Simulation summary

Mg$_{5}$Sc [Cmmm] by r²SCAN => Sc 3d partial density of states at the Fermi level per eV per Sc atom 1.65
Sr5Zn2Bi [I4/mcm] by r²SCAN => Sr 4d partial density of states at the Fermi level per eV per Sr atom 0.77, Zn 3d partial density of states at the Fermi level per eV per Zn atom 0.007, Bi 6s partial density of states at the Fermi level per eV per Bi atom 0.010, Bi 6p partial density of states at the Fermi level per eV per Bi atom 0.16
Cu$_{4}$Ca$_{2}$GeSi$_{3}$ [P-4m2] by r²SCAN => Ca 3d partial density of states at the Fermi level per eV per Ca atom 0.27, Cu 3d partial density of states at the Fermi level per eV per Cu atom 0.13, Ge 4s partial density of states at the Fermi level per eV per Ge atom 0.082, Ge 4p partial density of states at the Fermi level per eV per Ge atom 0.30, Si 3p partial density of states at the Fermi level per eV per Si atom 0.48
InCe$_{3}$Tl$_{4}$Se$_{8}$ [R-3m] by r2SCAN+rVV10 => Tl 6s partial density of states at the Fermi level per eV per Tl atom 0.002, Tl 6p partial density of states at the Fermi level per eV per Tl atom 0.009, Ce 5d partial density of states at the Fermi level per eV per Ce atom 0.021, Ce 4f partial density of states at the Fermi level per eV per Ce atom 1.67, In 5s partial density of states at the Fermi level per eV per In atom 0.067, In 5p partial density of states at the Fermi level per eV per In atom 0.004
V$_{4}$TiSi$_{3}$ [I4/mcm] by r²SCAN => Ti 3d partial density of states at the Fermi level per eV per Ti atom 1.01, V 3d partial density of states at the Fermi level per eV per V atom 0.90, Si 3p partial density of states at the Fermi level per eV per Si atom 0.11
Mn$_{4}$Cu$_{3}$O$_{12}$ [Immm] by r2SCAN+U => Cu 3d partial density of states at the Fermi level per eV per Cu atom 0.12, Mn 3d partial density of states at the Fermi level per eV per Mn atom 0.060, O 2p partial density of states at the Fermi level per eV per O atom 0.080
Sc2Co5InSi2 [P4/mbm] by r²SCAN => Sc 3d partial density of states at the Fermi level per eV per Sc atom 0.40, Co 3d partial density of states at the Fermi level per eV per Co atom 0.34, In 5s partial density of states at the Fermi level per eV per In atom 0.026, In 5p partial density of states at the Fermi level per eV per In atom 0.095, Si 3p partial density of states at the Fermi level per eV per Si atom 0.13
Pt$_{2}$Pd$_{6}$Sb [Immm] by r²SCAN => Pd 4d partial density of states at the Fermi level per eV per Pd atom 0.90, Pt 5d partial density of states at the Fermi level per eV per Pt atom 1.38, Sb 5s partial density of states at the Fermi level per eV per Sb atom 0.099, Sb 5p partial density of states at the Fermi level per eV per Sb atom 0.23
Os$_{3}$Tb$_{2}$Si$_{5}$ [P4/mnc] by r²SCAN => Tb 5d partial density of states at the Fermi level per eV per Tb atom 0.30, Os 5d partial density of states at the Fermi level per eV per Os atom 0.37, Si 3p partial density of states at the Fermi level per eV per Si atom 0.13
Mg$_{24}$Tb$_{5}$ [I-43m] by r²SCAN => Tb 5d partial density of states at the Fermi level per eV per Tb atom 1.68
PaIn$_{2}$NaTe$_{4}$ [P2/m] by r2SCAN+rVV10 => In 5s partial density of states at the Fermi level per eV per In atom 0.44, In 5p partial density of states at the Fermi level per eV per In atom 0.024, Pa 6d partial density of states at the Fermi level per eV per Pa atom 0.53, Pa 5f partial density of states at the Fermi level per eV per Pa atom 1.05, Te 5s partial density of states at the Fermi level per eV per Te atom 0.014, Te 5p partial density of states at the Fermi level per eV per Te atom 0.20
Zn$_{4}$Pt$_{3}$PdCa$_{2}$ [P-4m2] by r²SCAN => Ca 3d partial density of states at the Fermi level per eV per Ca atom 0.26, Pd 4d partial density of states at the Fermi level per eV per Pd atom 0.13, Pt 5d partial density of states at the Fermi level per eV per Pt atom 0.15, Zn 3d partial density of states at the Fermi level per eV per Zn atom 0.009
InZn$_{2}$Ag$_{8}$ [C2/m] by r²SCAN => Ag 4d partial density of states at the Fermi level per eV per Ag atom 0.038, Zn 3d partial density of states at the Fermi level per eV per Zn atom 0.004, In 5s partial density of states at the Fermi level per eV per In atom 0.11, In 5p partial density of states at the Fermi level per eV per In atom 0.51
Sc3Ag9Zn2 [Immm] by r²SCAN => Sc 3d partial density of states at the Fermi level per eV per Sc atom 1.43, Ag 4d partial density of states at the Fermi level per eV per Ag atom 0.053, Zn 3d partial density of states at the Fermi level per eV per Zn atom 0.007
ZrHfSb [P4/nmm] by r²SCAN => Hf 5d partial density of states at the Fermi level per eV per Hf atom 0.79, Zr 4d partial density of states at the Fermi level per eV per Zr atom 0.94, Sb 5s partial density of states at the Fermi level per eV per Sb atom 0.010, Sb 5p partial density of states at the Fermi level per eV per Sb atom 0.080
Bi$_{4}$Au$_{3}$ [C2/m] by r2SCAN+rVV10 => Au 5d partial density of states at the Fermi level per eV per Au atom 0.095, Bi 6s partial density of states at the Fermi level per eV per Bi atom 0.029, Bi 6p partial density of states at the Fermi level per eV per Bi atom 0.59
Ga$_{3}$AgPt$_{4}$Sr$_{2}$ [P-4m2] by r²SCAN => Sr 4d partial density of states at the Fermi level per eV per Sr atom 0.38, Pt 5d partial density of states at the Fermi level per eV per Pt atom 0.27, Ag 4d partial density of states at the Fermi level per eV per Ag atom 0.075, Ga 4s partial density of states at the Fermi level per eV per Ga atom 0.11, Ga 4p partial density of states at the Fermi level per eV per Ga atom 0.50
La$_{4}$PNS$_{2}$ [P2/m] by r²SCAN => La 5d partial density of states at the Fermi level per eV per La atom 0.52, La 4f partial density of states at the Fermi level per eV per La atom 0.083, P 3p partial density of states at the Fermi level per eV per P atom 0.070, N 2p partial density of states at the Fermi level per eV per N atom 0.042, S 3p partial density of states at the Fermi level per eV per S atom 0.054
Ca2Pt7AlAs3 [I-4m2] by r²SCAN => Ca 3d partial density of states at the Fermi level per eV per Ca atom 0.13, Pt 5d partial density of states at the Fermi level per eV per Pt atom 0.33, Al 3p partial density of states at the Fermi level per eV per Al atom 0.078, As 4s partial density of states at the Fermi level per eV per As atom 0.025, As 4p partial density of states at the Fermi level per eV per As atom 0.33
Zn$_{2}$MoTi$_{3}$ [Cmmm] by r²SCAN => Ti 3d partial density of states at the Fermi level per eV per Ti atom 1.47, Mo 4d partial density of states at the Fermi level per eV per Mo atom 0.35, Zn 3d partial density of states at the Fermi level per eV per Zn atom 0.029
ScCu4Si2 [P42/mnm] by r²SCAN => Sc 3d partial density of states at the Fermi level per eV per Sc atom 0.65, Cu 3d partial density of states at the Fermi level per eV per Cu atom 0.13, Si 3p partial density of states at the Fermi level per eV per Si atom 0.47
CuRu$_{5}$Y$_{6}$ [Cmmm] by r²SCAN => Y 4d partial density of states at the Fermi level per eV per Y atom 0.39, Ru 4d partial density of states at the Fermi level per eV per Ru atom 0.46, Cu 3d partial density of states at the Fermi level per eV per Cu atom 0.11
Au$_{2}$SbP$_{2}$ [C2/m] by r²SCAN => Au 5d partial density of states at the Fermi level per eV per Au atom 0.009, Sb 5s partial density of states at the Fermi level per eV per Sb atom 0.005, Sb 5p partial density of states at the Fermi level per eV per Sb atom 0.015, P 3p partial density of states at the Fermi level per eV per P atom 0.017
Tl$_{5}$Mg$_{4}$Rb [P4/mmm] by r²SCAN => Tl 6s partial density of states at the Fermi level per eV per Tl atom 0.069, Tl 6p partial density of states at the Fermi level per eV per Tl atom 0.50